DFT results

Cu1 Ta1 Zn2 (P4mm), (110)-oriented surface, 4.0 Å film by r²SCAN+D3(BJ) -> E_vac − EF 4.10 eV
VGe2 (vanadium digermanide) (I4/mmm), (100)-oriented surface, 4.9 Å film by PBEsol -> near-Fermi-level density of states (DOS, window half-width ≈ 0.2 eV) 0.819 states/eV per atom
Au1 Ca2 Sr1 (Pnma) by PBEsol -> V/N 33.7 Å3/atom
Al2 Au1 Zr2 (C2/m), cadmium-for-gold substitution (Cd_Au), 1 in 6 by r²SCAN -> a 10.34 angstrom, lattice parameter b 4.211 angstrom, unit cell dimension c 9.904 angstrom, average distance from the impurity site to the 4 nearest atoms 2.629 angstrom, relative variation of the volume per atom 0.564 %
ZrNiPt7 (Fmm2) by SevenNet-0 (machine-learned potential) -> bulk modulus 218 GPa
Al1 Co2 Mo1 (P4/mmm), (110)-oriented surface, 3.8 Å film by LDA -> E_vac − EF 4.81 eV
In2 Mg1 (P-62m) by SG4 (remark: doubtful) -> near-Fermi-level density of states (DOS, window half-width ≈ 0.2 eV) 0.478 states/eV per atom
Y3PtZn2 (P-3m1) by r²SCAN -> a 4.974 angstrom, unit cell dimension c 6.142 angstrom, theoretical density 7.477 g/cm3, mean nearest-neighbour distance 3.006 angstrom, shortest interatomic distance 3.002 angstrom
Pd1 Si1 Sr1 (P213), (001)-oriented surface, 13.0 Å film by vdW-DF -> E_vac − EF 2.85 eV
Al5 As3 In1 N3 (Cm), antimony-for-arsenic substitution (Sb_As) (site 2 of 3), 16.7% Sb by r²SCAN -> calculated HOMO-LUMO energy gap ΔEHL 0.000 eV
C1 Ge7 Si4 Sn4 (Cm) by PBEsol -> bulk modulus 69 GPa
Os1 Si3 Th1 (I4mm), (100)-oriented surface, 10.5 Å film by r²SCAN -> calculated band gap Eg 0.00 eV
EuVO4 (europium(III) vanadate) (I41/a), (001)-oriented surface, 5.7 Å film by r²SCAN -> maximum site-projected spin moment 6.038 μ_B
ordered Zr0.75Ti0.25Se0.25Te1.75 (P3m1), neutral titanium-on-tellurium antisite (Ti_Te) (site 6 of 7), 36-atom cell, from the pure elements by r²SCAN+D3(BJ) -> E_form 3.77 eV
C4 Mo1 Nb1 Si2 (P3m1) by MS-PBEl -> near-Fermi-level density of states (DOS, window half-width ≈ 0.4 eV) 0.444 states/eV per atom
Hg2Zn3Se4Te (R3m) by Stillinger-Weber (force field) -> stiffness matrix element C44 21.15 GPa, ν_VRH 0.325, longitudinal wave speed cL in a polycrystal 3.820 km s⁻¹, speed of sound (shear waves, polycrystal) 1.944 km s⁻¹, Debye temperature ΘD from the average sound velocity 219.1 K